When one impact of a neutral 25 eV C atom on bare m-HfO2(-111) surface (perpendicular impact, aimed 0.80 Å laterally from an O atom lying 1.2 Å beneath the top and 1.59 Å from a Hf atom 1.2 Å beneath the top, 0 K slab) is calculated with r2SCAN molecular dynamics (remark: not checked against measurements; one trajectory, not a mean), the z_top − z_C for the C that stays, relaxed, with z_top the host's highest atom is 0.3 Å, the number of ruptured slab bonds left unhealed between the remaining atoms after relaxation is 1 and the number of bonds formed anew between the slab's remaining atoms, relaxed structure is 0.00.

We ran r2SCAN ΔSCF on r2SCAN+rVV10 geometries on a Cl atom (in Cl5Ta; bonded to Ta; Cl-Ta 2.26 Å) of reacted TaCl5 (inserted into a surface Si-O bond) on dehydrated amorphous SiO2 with strained, exposed Si sites and 1.4 free OH/nm² (surface concentration Γ = 0.69 nm⁻²) (remark: not checked against measurements; one small patch, and a learned potential made the glass; the surface is metastable, as it has a lower form; other products may be lower) and found that its ΔBE Cl 2p3/2 vs. gaseous TaCl5 reference averaged over 5 Cl atoms bonded to Ta is -0.68 eV, its initial-state contribution to the Cl 2p3/2 core-level shift relative to Cl bonded to Ta in gaseous TaCl5, a mean over 5 such atoms is 0.07 eV and its final-state (screening) contribution to the Cl 2p3/2 binding-energy shift relative to Cl bonded to Ta in gaseous TaCl5, averaged over 5 such atoms is -0.75 eV.